First-principles data

- Ag1 Al1 Cd1 Hg1 Te4 in I-4: DFT (r2SCAN) hole effective mass (harmonic mean over directions) 0.258 m₀, Voigt–Reuss–Hill shear modulus 15.60 GPa, Young's modulus E in the Hill approximation 41.79 GPa, alloy formation enthalpy from the I-42m parent compounds AgHg2AlTe4 and AgCd2AlTe4 0.972 meV per atom, Poisson's ratio from the Hill-averaged bulk and shear moduli 0.340, polycrystalline P-wave velocity 3.264 km/s
- Bi1 Cd1 Cl1 S2 in C2/m: MS-PBEl hole effective mass (harmonic mean over directions) 0.923 m₀